DFT results

According to DFT-PBEsol, Au segregated to a substitutional site at the Σ5 (310)[001] STGB in fcc Cu (0.20 nm² of GB area per Au atom, stretched perpendicular to the GB plane at 0 K, in-plane lattice parameters fixed, bicrystal of 40 sites, 3.6 Å minimum width, GBs 12 Å apart, strain measured from the undoped bicrystal length, tension taken as positive) (remark: not fully relaxed) has a normal stress (at 20.25% strain) of 13.1 GPa and a normal stress (at 21% strain) of 11.6 GPa.